DFT results

amorphous In-Ga-Zn-O (In:Ga:Zn = 4:2:3), In atom (with a share of the trapped electrons; neighbours O at 2.13, 2.23, 2.26, 2.26 and 2.31 Å; nearest metal In at 2.75 Å; 2.09 Å from the defect) at an O vacancy holding one H (charge -1; as H on metal; the missing O was bonded to 3 In; nearest metals In at 1.4 Å, In at 2.1 Å, In at 2.3 Å, Zn at 2.9 Å and Zn at 3.3 Å) by LAK ΔSCF on r2SCAN geometries (remark: not checked against measurements; a learned potential made the glass; it may ionize in a larger cell; metals trap two of the electrons, and in HSE06 such forms are almost never as stable as charge +1; without the cell's charged background, about 0.2 eV higher per unit of positive charge) -> E_B(In 3d) − ⟨E_B(In 3d, defect-free film)⟩ -0.81 eV
amorphous oxide of In and Ga in the atomic ratio 1:1, In atom (with a share of the trapped electrons; neighbours O at 2.08, 2.11 and 2.26 Å; nearest metal Ga at 2.65 Å; 3.22 Å from the defect) at interstitial H (charge -1; as a hydroxyl; nearest metals Ga at 2.5 Å, Ga at 2.5 Å, Ga at 2.5 Å, In at 2.5 Å and Ga at 3.1 Å) by LAK ΔSCF on r2SCAN geometries (remark: not checked against measurements; a learned potential made the glass; metals trap two of the electrons, and in HSE06 such forms are almost never as stable as charge +1; includes a lasting rearrangement of the glass; without the cell's charged background, about 0.2 eV higher per unit of positive charge) -> E_B(In 3d) − ⟨E_B(In 3d, defect-free film)⟩ -0.32 eV
InGaZnO₄ (amorphous), In atom (with a share of the trapped electrons; neighbours O at 2.09, 2.11, 2.18 and 2.39 Å; nearest metal In at 2.68 Å; 4.05 Å from the defect) at interstitial H (charge -1; as a hydroxyl; nearest metals Ga at 2.5 Å, Zn at 2.7 Å, In at 3.0 Å, In at 3.2 Å and Zn at 3.6 Å) by r2SCAN ΔSCF (remark: not checked against measurements; a learned potential made the glass; metals trap two of the electrons, and in HSE06 such forms are almost never as stable as charge +1; includes a lasting rearrangement of the glass; without the cell's charged background, about 0.2 eV higher per unit of positive charge) -> E_B(In 3d) − ⟨E_B(In 3d, defect-free film)⟩ -0.29 eV
amorphous In-Ga-Zn-O (In:Ga:Zn = 2:1:1), In atom (with a share of the trapped electrons; neighbours O at 2.11, 2.18, 2.18 and 2.30 Å; nearest metal In at 2.89 Å; 2.71 Å from the defect) at interstitial H (charge -1; as a hydroxyl; nearest metals Ga at 2.4 Å, Ga at 2.7 Å, In at 2.7 Å, Ga at 2.8 Å and Ga at 3.1 Å) by LAK ΔSCF on r2SCAN geometries (remark: not checked against measurements; a learned potential made the glass; the structure isn't a minimum in HSE06; it may ionize in a larger cell; metals trap two of the electrons, and in HSE06 such forms are almost never as stable as charge +1; without the cell's charged background, about 0.2 eV higher per unit of positive charge) -> E_B(In 3d) − ⟨E_B(In 3d, defect-free film)⟩ -0.38 eV
amorphous In-Ga-Zn-O (In:Ga:Zn = 1:1:2), In atom (neighbours O at 2.05, 2.07, 2.17, 2.27 and 2.42 Å; nearest metal Zn at 3.10 Å; 3.54 Å from the defect) at an O vacancy (charge +2; the missing O was bonded to 1 In, 1 Ga and 2 Zn; nearest metals Zn at 1.8 Å, In at 2.3 Å, Zn at 2.5 Å, Zn at 3.0 Å and Ga at 3.1 Å) by LAK ΔSCF on r2SCAN geometries (remark: not checked against measurements; a learned potential made the glass; includes a lasting rearrangement of the glass; without the cell's charged background, about 0.2 eV higher per unit of positive charge) -> E_B(In 3d) − ⟨E_B(In 3d, defect-free film)⟩ 0.23 eV
bixbyite In2O3 [Ia-3], Ga on In's site next to a vacancy of O, charge +2, on the In site with 6 O at 2.13 to 2.23 Å, atom: In with 5 O at 2.10 to 2.16 Å, 2.4 Å from the defect by PBEsol ΔSCF on r2SCAN geometries (remark: such values missed their lab check, which had only other elements) -> In 3d binding energy shift with respect to the corresponding site in the pristine bulk 1.07 eV, In 3d core-level binding energy shift relative to the average over In sites in the perfect crystal 1.03 eV
amorphous In-Ga-Zn oxide (In:Ga:Zn = 2:1:3), In atom (neighbours O at 2.04, 2.05, 2.20, 2.24 and 2.34 Å; nearest metal In at 3.21 Å; 2.52 Å from the defect) at an O vacancy (charge +2; the missing O was bonded to 2 In and 2 Zn; nearest metals Zn at 2.5 Å, Zn at 2.5 Å, In at 2.5 Å, In at 3.0 Å and Zn at 3.1 Å) by LAK ΔSCF on r2SCAN geometries (remark: not checked against measurements; a learned potential made the glass; without the cell's charged background, about 0.2 eV higher per unit of positive charge) -> E_B(In 3d) − ⟨E_B(In 3d, defect-free film)⟩ 0.50 eV
amorphous In-Ga-Zn-O (In:Ga:Zn = 10:1:1), In atom (neighbours O at 2.06, 2.06, 2.06, 2.10 and 2.40 Å; nearest metal In at 3.17 Å; 2.39 Å from the defect) at an O vacancy (charge +2; the missing O was bonded to 3 In; nearest metals In at 1.7 Å, In at 2.3 Å, In at 2.4 Å, In at 3.1 Å and In at 3.3 Å) by HSE06 ΔSCF on r2SCAN geometries (remark: not checked against measurements; a learned potential made the glass; includes a lasting rearrangement of the glass; without the cell's charged background, about 0.2 eV higher per unit of positive charge) -> E_B(In 3d) − ⟨E_B(In 3d, defect-free film)⟩ -0.06 eV
a-HfO₂ on a-InGa₃Zn₂O₈, In atom (bonded to 6 O at 2.03 to 2.48 Å; 3.9 Å from the defect's centre; 3.6 Å into the amorphous InGa3Zn2O8 from the interface) at C on O's site with added H (charge +3; 0.7 Å into the amorphous InGa3Zn2O8 from the interface) in a stack by r2SCAN ΔSCF on HSE06 geometries (remark: atoms' shifts narrowly missed their lab check; one small model of the interface; includes a wider rearrangement of the stack; atoms move off their sites; a lower structure may be missing) -> In 3d BE shift vs. the same atom without the defect 0.56 eV
amorphous oxide of In and Zn in the atomic ratio 1:1, In atom (with a share of the trapped electrons; neighbours O at 2.15, 2.19 and 2.26 Å; nearest metal In at 2.97 Å; 1.96 Å from the defect) at an O vacancy (charge 0; the missing O was bonded to 3 In and 1 Zn; nearest metals In at 2.0 Å, In at 2.4 Å, Zn at 2.6 Å, In at 2.8 Å and Zn at 3.4 Å) by HSE06 ΔSCF on r2SCAN geometries (remark: not checked against measurements; a learned potential made the glass) -> E_B(In 3d) − ⟨E_B(In 3d, defect-free film)⟩ -0.21 eV
amorphous In-Ga-Zn oxide (In:Ga:Zn = 1:3:2), metal with a share of the trapped electrons at interstitial H (charge -1; with two electrons trapped on metals) by LAK ΔSCF on r2SCAN geometries (remark: not checked against measurements; a learned potential made the glass; without the cell's charged background, about 0.2 eV higher per unit of positive charge; some sites may ionize in a larger cell; some sites include a lasting rearrangement of the glass; most sites are probably less stable than at charge +1) -> mean In 3d core-level binding-energy shift over 14 In sites (relative to the In mean in the defect-free film) -0.52 eV, lowest In 3d chemical shift from the mean indium binding energy in the defect-free film (14 sites where the atom is indium) -0.87 eV, ΔBE(In 3d) relative to the In mean in the defect-free film (max of 14 In sites) -0.21 eV, In 3d core-level shift (CLS) averaged over the 5 sites with 3 O as bonded neighbours and referenced to the mean In binding energy in the defect-free film -0.62 eV, In 3d core-level shift (CLS) averaged over the 6 sites with 4 O as bonded neighbours and referenced to the mean In binding energy in the defect-free film -0.41 eV
InP, P interstitial, charge +1, atom: In with 3 P at 2.45 to 2.48 Å, part of the defect by r2SCAN ΔSCF (remark: such values missed their lab check, which had only other elements; one k-point can split like atoms by about 0.3 eV) -> ΔBE(In 3d) vs. defect-free bulk 0.60 eV, initial-state component of the indium 3d XPS chemical shift, referenced to the defect-free host 0.67 eV, screening contribution to the In 3d binding-energy shift with respect to the pristine crystal -0.07 eV
amorphous oxide of In and Ga in the atomic ratio 1:2, In atom (with a share of the trapped electrons; neighbours O at 2.32, 2.33, 2.38, 2.43 and 2.61 Å; nearest metal In at 3.11 Å; 3.54 Å from the defect) at interstitial H (charge -1; as a hydroxyl; nearest metals Ga at 2.5 Å, In at 2.6 Å, Ga at 2.7 Å, In at 2.7 Å and In at 3.5 Å) by LAK ΔSCF on r2SCAN geometries (remark: not checked against measurements; a learned potential made the glass; metals trap two of the electrons, and in HSE06 such forms are almost never as stable as charge +1; includes a lasting rearrangement of the glass; without the cell's charged background, about 0.2 eV higher per unit of positive charge) -> E_B(In 3d) − ⟨E_B(In 3d, defect-free film)⟩ -0.28 eV
amorphous oxide of In and Zn in the atomic ratio 1:3, In atom (with a share of the trapped electrons; neighbours O at 2.20, 2.28, 2.29 and 2.31 Å; nearest metal Zn at 2.73 Å; 1.7 Å from the defect) at an O vacancy holding one H (charge -1; as H on metal; the missing O was bonded to 3 In and 1 Zn; nearest metals In at 1.7 Å, Zn at 2.0 Å, Zn at 2.2 Å, Zn at 2.7 Å and Zn at 3.0 Å) by r2SCAN ΔSCF (remark: not checked against measurements; a learned potential made the glass; it may ionize in a larger cell; metals trap two of the electrons, and in HSE06 such forms are almost never as stable as charge +1; without the cell's charged background, about 0.2 eV higher per unit of positive charge) -> E_B(In 3d) − ⟨E_B(In 3d, defect-free film)⟩ -0.30 eV
amorphous In-Ga-Zn-O (In:Ga:Zn = 3:1:2), In atom (with a share of the trapped electrons; neighbours O at 2.23, 2.34, 2.36 and 2.60 Å; nearest metal In at 3.09 Å; 1.5 Å from the defect) at an O vacancy holding one H (charge -1; as H on metal; the missing O was bonded to 3 In; nearest metals In at 1.5 Å, In at 2.2 Å, Ga at 2.5 Å, In at 2.7 Å and In at 3.5 Å) by LAK ΔSCF on r2SCAN geometries (remark: not checked against measurements; a learned potential made the glass; it may ionize in a larger cell; metals trap two of the electrons, and in HSE06 such forms are almost never as stable as charge +1; includes a lasting rearrangement of the glass; without the cell's charged background, about 0.2 eV higher per unit of positive charge) -> E_B(In 3d) − ⟨E_B(In 3d, defect-free film)⟩ -0.26 eV
amorphous oxide of In and Ga in the atomic ratio 3:1, In atom (neighbours O at 2.07, 2.14, 2.20, 2.21 and 2.27 Å; H at 1.83 Å; nearest metal In at 3.04 Å; 1.83 Å from the defect) at an O vacancy holding two H (charge 0; as two H on metals; the missing O was bonded to 3 In; nearest metals In at 1.9 Å, In at 2.1 Å, In at 2.1 Å, In at 3.7 Å and In at 3.7 Å) by HSE06 ΔSCF on r2SCAN geometries (remark: not checked against measurements; a learned potential made the glass) -> E_B(In 3d) − ⟨E_B(In 3d, defect-free film)⟩ -0.39 eV
Al₂O₃/In₀.₅Ga₀.₅As(001) with the substrate ending in a cation plane, In atom (bonded to 4 As at 2.61 to 2.63 Å; 9.3 Å into the In0.5Ga0.5As from the interface) in a stack by r2SCAN ΔSCF on HSE06 geometries (remark: atoms' shifts narrowly missed their lab check; one small model of the interface; the alloy is an ordered stand-in) -> ΔBE(In 3d) vs. the In₀.₅Ga₀.₅As interior mean -0.01 eV
amorphous In-Ga-Zn-O (In:Ga:Zn = 3:2:1), In atom (neighbours O at 2.01, 2.05, 2.08 and 2.11 Å; nearest metal Ga at 3.21 Å; 2.72 Å from the defect) at an O vacancy (charge +2; the missing O was bonded to 4 In; nearest metals In at 2.4 Å, In at 2.6 Å, In at 2.6 Å, In at 2.7 Å and Ga at 3.8 Å) by HSE06 ΔSCF on r2SCAN geometries (remark: not checked against measurements; a learned potential made the glass; without the cell's charged background, about 0.2 eV higher per unit of positive charge) -> E_B(In 3d) − ⟨E_B(In 3d, defect-free film)⟩ 0.74 eV
amorphous In-Ga-Zn oxide (In:Ga:Zn = 2:2:1), In atom (neighbours O at 2.12, 2.16, 2.21, 2.41, 2.50 and 2.55 Å; H at 1.92 Å; nearest metal Ga at 2.97 Å; 1.92 Å from the defect) at interstitial H (charge -1; as H on metal; nearest metals In at 1.9 Å, In at 2.0 Å, Ga at 2.8 Å, Ga at 3.0 Å and In at 3.3 Å) by LAK ΔSCF on r2SCAN geometries (remark: not checked against measurements; a learned potential made the glass; usually not the lowest form at this charge; without the cell's charged background, about 0.2 eV higher per unit of positive charge) -> E_B(In 3d) − ⟨E_B(In 3d, defect-free film)⟩ -0.02 eV
amorphous oxide of In and Zn in the atomic ratio 5:1, In atom (with a share of the trapped electrons; neighbours O at 2.09, 2.13, 2.24, 2.30 and 2.48 Å; nearest metal In at 2.82 Å; 5.06 Å from the defect) at interstitial H (charge -1; as a hydroxyl; nearest metals In at 2.4 Å, In at 2.6 Å, In at 2.6 Å, In at 2.9 Å and In at 3.0 Å) by HSE06 ΔSCF on r2SCAN geometries (remark: not checked against measurements; a learned potential made the glass; it may ionize in a larger cell; metals trap two of the electrons, and in HSE06 such forms are almost never as stable as charge +1; includes a lasting rearrangement of the glass; without the cell's charged background, about 0.2 eV higher per unit of positive charge) -> E_B(In 3d) − ⟨E_B(In 3d, defect-free film)⟩ -0.49 eV
fully strained In₀.₅Ga₀.₅P epilayer on GaAs(001), In atom (bonded to 4 P at 2.52 Å; 7.7 Å into the In0.5Ga0.5P from the interface) in a stack by r2SCAN ΔSCF on HSE06 geometries (remark: atoms' shifts narrowly missed their lab check; one small model of the interface; the alloy is an ordered stand-in) -> ΔBE(In 3d) vs. the In₀.₅Ga₀.₅P interior mean -0.01 eV
amorphous In-Ga-Zn-O (In:Ga:Zn = 2:1:2), In atom (with a share of the trapped electrons; neighbours O at 2.10, 2.14, 2.16 and 2.47 Å; nearest metal Ga at 2.65 Å; 2.58 Å from the defect) at interstitial H (charge -1; as a hydroxyl; nearest metals Zn at 2.3 Å, In at 2.5 Å, Zn at 2.5 Å, In at 2.6 Å and Ga at 2.7 Å) by r2SCAN ΔSCF (remark: not checked against measurements; a learned potential made the glass; it may ionize in a larger cell; metals trap two of the electrons, and in HSE06 such forms are almost never as stable as charge +1; includes a lasting rearrangement of the glass; without the cell's charged background, about 0.2 eV higher per unit of positive charge) -> E_B(In 3d) − ⟨E_B(In 3d, defect-free film)⟩ -0.89 eV
amorphous In-Ga-Zn oxide (In:Ga:Zn = 1:3:6), In atom (neighbours O at 2.02, 2.11, 2.11, 2.25, 2.27 and 2.37 Å; nearest metal Ga at 2.93 Å), defect-free, quenched sample 3 by LAK ΔSCF on r2SCAN geometries (remark: not checked against measurements; a learned potential made the glass) -> E_B(In 3d) − ⟨E_B(In 3d, defect-free film)⟩ 0.00 eV
amorphous In-Ga-Zn-O (In:Ga:Zn = 5:1:6), In atom (neighbours O at 2.11, 2.13, 2.15 and 2.25 Å; H at 1.85 Å; nearest metal Ga at 3.20 Å; 1.65 Å from the defect) at an O vacancy holding one H (charge -1; as H on metal; the missing O was bonded to 4 In; nearest metals In at 1.7 Å, In at 2.2 Å, In at 2.3 Å, In at 2.6 Å and In at 3.7 Å) by LAK ΔSCF on r2SCAN geometries (remark: not checked against measurements; a learned potential made the glass; it may ionize in a larger cell; metals trap two of the electrons, and in HSE06 such forms are almost never as stable as charge +1; without the cell's charged background, about 0.2 eV higher per unit of positive charge) -> E_B(In 3d) − ⟨E_B(In 3d, defect-free film)⟩ 0.12 eV